Calculated properties

- β-Si3N4(0001) with 6.0 OH and 6.0 NH per nm², carrying the product of Mo(cht)(CO)3 → Mo(cht)(CO)2* + CO, reaction Mo(cht)(CO)2* + H2 → MoH(CO)2(cht·H)*, 1.50 nm² cell, gas at 10 Pa: transition-state theory on ωB97M-V//r²SCAN+rVV10 (remark: not checked against measurements; an approximate top, which may be no true saddle; the precursor's own reaction is doubtful; the slab has a lower form; with estimated vibrations) log10 of the rate constant of the reaction from the adsorbed state in s⁻¹ (250 °C) -4.3